RuI(CO)2⁺ + CO + 2e⁻ channel in electron ionization of gas-phase RuI(CO)3 | ωB97M-V//ωB97X-D3(BJ) (remark: not checked against measurements) | reaction threshold energy from thermochemistry at 0 K: 9.64 eV
gas-phase electron-impact dissociative ionization e + MoCl3Br2 → MoCl3Br⁺ + Br + 2e | ωB97M-V//ωB97X-D3(BJ) (remark: not checked against measurements) | reaction threshold energy from thermochemistry at 0 K: 9.86 eV
dissociative electron attachment to gas-phase GaH2(OH) yielding H⁻ and GaH(OH) | B2GP-PLYP-D3(BJ)//ωB97X-D3(BJ) (remark: not checked against measurements) | reaction threshold energy from thermochemistry at 0 K: 2.77 eV
dissociative electron attachment to gas-phase AlFCl yielding F⁻ and AlCl | r²SCAN-D4//ωB97X-D3(BJ) (remark: not checked against measurements) | reaction threshold energy from thermochemistry at 0 K: 1.62 eV
gas-phase ion-pair formation e⁻ + GaMe(OMe) → GaMe⁺ + OCH3⁻ + e⁻ | B2GP-PLYP-D3(BJ)//ωB97X-D3(BJ) (remark: not checked against measurements) | reaction threshold energy from thermochemistry at 0 K: 8.64 eV
gas-phase dissociative electron attachment e⁻ + HiPr-fmd → iPr-fmd⁻ + H, parent molecule: N,N'-diisopropylformamidine | r²SCAN-D4//ωB97X-D3(BJ) (remark: not checked against measurements) | reaction threshold energy from thermochemistry at 0 K: 1.99 eV
the gas-phase dissociative electron attachment e⁻ + Me2NNH2 → CH3N(CH2)NH2 + H⁻, parent molecule: 1,1-dimethylhydrazine | PBE0-D3(BJ)//ωB97X-D3(BJ) (remark: not checked against measurements) | reaction threshold energy from thermochemistry at 0 K: 3.18 eV
gas-phase electron-impact dissociative ionization RuH2(CO)3 + e⁻ → RuH2(CO)2⁺ (rearranged) + CO + 2e⁻ | B2GP-PLYP-D3(BJ)//ωB97X-D3(BJ) (remark: not checked against measurements) | reaction threshold energy from thermochemistry at 0 K: 10.05 eV
the gas-phase ion-pair formation e⁻ + NHBr → NBr⁺ + H⁻ + e⁻ | PBE0-D3(BJ)//ωB97X-D3(BJ) (remark: not checked against measurements) | reaction threshold energy from thermochemistry at 0 K: 13.37 eV
EI fragmentation CoF(CO)2 + e⁻ → [CO]⁺ + CoF(CO) + 2e⁻ (gas phase) | r²SCAN-D4//ωB97X-D3(BJ) (remark: not checked against measurements) | reaction threshold energy from thermochemistry at 0 K: 15.01 eV
the gas-phase dissociative electron attachment e⁻ + C2H3Cl → C2H3 + Cl⁻, parent molecule: chloroethylene | r²SCAN-D4//ωB97X-D3(BJ) (remark: not checked against measurements) | reaction threshold energy from thermochemistry at 0 K: 0.34 eV
appearance of F⁺ from gaseous TaH2F2 under electron impact (co-products: TaH2F + 2 e⁻) | CCSD(T)//ωB97X-D3(BJ) (remark: not checked against measurements) | reaction threshold energy from thermochemistry at 0 K: 24.00 eV
the gas-phase dissociative ionization e⁻ + Ge(SiH3) → Ge + SiH3⁺ + 2 e⁻ | CCSD(T)//ωB97X-D3(BJ) (remark: not checked against measurements; an atom's spin-orbit lowering may be too small) | reaction threshold energy from thermochemistry at 0 K: 10.40 eV
formation of the As(OH)2⁺/O⁻ ion pair in electron collisions with free AsO(OH)2 molecules | ωB97M-V//ωB97X-D3(BJ) (remark: not checked against measurements) | reaction threshold energy from thermochemistry at 0 K: 9.51 eV
gas-phase dissociative ionization e⁻ + TiMe4 → TiMe3 + CH3⁺ + 2 e⁻ | PBE0-D3(BJ)//ωB97X-D3(BJ) (remark: not checked against measurements) | reaction threshold energy from thermochemistry at 0 K: 12.60 eV
the gas-phase dissociative electron attachment e⁻ + AlCl(NEt2) → Al(NEt2) + Cl⁻ | r²SCAN-D4//ωB97X-D3(BJ) (remark: not checked against measurements) | reaction threshold energy from thermochemistry at 0 K: 0.08 eV
gas-phase dissociative ionization e⁻ + Htriaz → (CH3)2CHNN⁺ (as loosely held pieces) + NHiPr + 2 e⁻, parent molecule: 1,3-diisopropyltriazene | PBE0-D3(BJ)//ωB97X-D3(BJ) | reaction threshold energy from thermochemistry at 0 K: 8.62 eV
gas-phase dissociative electron attachment e⁻ + HfF3(NMe2) → HfF2(NMe2)⁻ + F | r²SCAN-D4//ωB97X-D3(BJ) (remark: not checked against measurements) | reaction threshold energy from thermochemistry at 0 K: 6.26 eV
gas-phase dissociative electron attachment e⁻ + PH(NHMe)2 → PH(NHMe)⁻ + NHMe | CCSD(T)//ωB97X-D3(BJ) (remark: not checked against measurements) | reaction threshold energy from thermochemistry at 0 K: 2.46 eV
the gas-phase dissociative ionization e⁻ + WF4(NH2) → WF4⁺ + NH2 + 2 e⁻ | PBE0-D3(BJ)//ωB97X-D3(BJ) (remark: not checked against measurements) | reaction threshold energy from thermochemistry at 0 K: 12.52 eV
gas-phase ion-pair formation e⁻ + FeCp(SiH3)(CO)2 → Fe(SiH3)(CO)2⁺ + Cp⁻ + e⁻ | PBE0-D3(BJ)//ωB97X-D3(BJ) (remark: not checked against measurements; the double hybrid and the other functionals disagree) | reaction threshold energy from thermochemistry at 0 K: 9.50 eV
the gas-phase ion-pair formation e⁻ + TiCl3(OPh) → TiCl2(OPh)⁺ + Cl⁻ + e⁻ | ωB97M-V//ωB97X-D3(BJ) (remark: not checked against measurements; a ground state's spin is unsure) | reaction threshold energy from thermochemistry at 0 K: 8.46 eV
the gas-phase dissociative electron attachment e⁻ + C2HCl3 → CCl2⁻ + CHCl, parent molecule: trichloroethylene | CCSD(T)//ωB97X-D3(BJ) (remark: not checked against measurements; a ground state's spin is unsure; spin-contaminated) | reaction threshold energy from thermochemistry at 0 K: 4.17 eV
gas-phase ion-pair formation e⁻ + InMe2(hfac) → InMe2⁺ + hfac⁻ + e⁻, hfac: hexafluoroacetylacetonato | ωB97M-V//ωB97X-D3(BJ) (remark: not checked against measurements) | reaction threshold energy from thermochemistry at 0 K: 6.26 eV
formation of the CClBrI⁺/Cl⁻ ion pair in electron collisions with free CCl2BrI molecules | ωB97M-V//ωB97X-D3(BJ) (remark: not checked against measurements) | reaction threshold energy from thermochemistry at 0 K: 7.05 eV
gas-phase DEA reaction As(O)H2 + e⁻ → AsH2⁻ + O | PBE0-D3(BJ)//ωB97X-D3(BJ) (remark: not checked against measurements) | reaction threshold energy from thermochemistry at 0 K: 2.14 eV
appearance of F⁺ from gaseous GeF3Cl under electron impact (co-products: GeF2Cl + 2 e⁻) | PBE0-D3(BJ)//ωB97X-D3(BJ) (remark: not checked against measurements) | reaction threshold energy from thermochemistry at 0 K: 22.47 eV
gas-phase DEA reaction IrBr(CO) + e⁻ → Ir(CO)⁻ + Br | PBE0-D3(BJ)//ωB97X-D3(BJ) (remark: not checked against measurements) | reaction threshold energy from thermochemistry at 0 K: 1.80 eV
the gas-phase dissociative ionization e⁻ + NbO(NH2)3 → Nb(NH2)3 + O⁺ + 2 e⁻ | PBE0-D3(BJ)//ωB97X-D3(BJ) (remark: not checked against measurements; a structure keeps a stray imaginary mode) | reaction threshold energy from thermochemistry at 0 K: 21.55 eV
electron-impact ion-pair formation from gas-phase CuCl(C2H4) producing CuCl⁻ and C2H4⁺ | CCSD(T)//ωB97X-D3(BJ) (remark: not checked against measurements) | reaction threshold energy from thermochemistry at 0 K: 10.94 eV
the gas-phase dissociative electron attachment e⁻ + SeMeCl → SeCl⁻ + CH3 | ωB97M-V//ωB97X-D3(BJ) (remark: not checked against measurements) | reaction threshold energy from thermochemistry at 0 K: 0.19 eV
appearance of H⁺ from gaseous AlH2(OSiH3) under electron impact (co-products: AlH(OSiH3) + 2 e⁻) | ωB97M-V//ωB97X-D3(BJ) (remark: not checked against measurements) | reaction threshold energy from thermochemistry at 0 K: 17.10 eV